Simulation summary

reaction Mo(CH2CHCH2)Cp(CO)2(g) + 14/3 O3(g) → Mo(s) + 6 CO2(g) + 4 CO(g) + 5 H2(g)
functional: ωB97M(2) with measured sublimation enthalpies
remark: the same calculation in ωB97M-V missed its lab check
ΔH(298 K) of reaction: -35.38 eV

the reaction Ru(CO)5(g) + 5 N2O(g) → Ru(s) + 5 CO2(g) + 5 N2(g)
functional: ωB97M(2) with measured sublimation enthalpies
remark: the same calculation in ωB97M-V missed its lab check
ΔH(298 K) of reaction: -16.65 eV